Computed values

Task: estimate the r2SCAN+SOC result for tetragonal LaPtGe2As [I4mm, no. 107].
Answer: cell volume per atom 21 A^3/atom

Task: estimate the HSE result for GdGaO3 [R-3c].
Answer: ΔE_f -2.7 eV atom⁻¹

Task: estimate the GGA-PBEsol result for orthorhombic TiVB4 [Immm, no. 71] (remark: without LO-TO splitting).
Answer: top zone-centre optical mode 930 1/cm

Q: What does Stillinger-Weber (force field) give for orthorhombic CdHg3Te4 [Amm2, no. 38] (applied [001]–[100] shear of +3.6%)?
A: The strain-induced change in total energy is 2.589 meV per atom and the shear component of the stress tensor is 0.676 GPa.